1. glassy InGaZnO4, Ga atom (bonded to 5 O at 1.86 to 2.27 Å), defect-free, quenched sample 7: DFT (r2SCAN) (remark: such values missed their lab check; a learned potential made the glass) NQCC C_Q for Ga-71 18.6 MHz, quadrupolar asymmetry parameter ηQ 0.56